First-principles data

1. Ta4As5P3 (P1): M06-SX (remark: doubtful: it includes the strain energy of another functional's geometry) enthalpy of mixing ΔH_mix from the C2/m end members TaAs2 and TaP2 12.01 meV atom⁻¹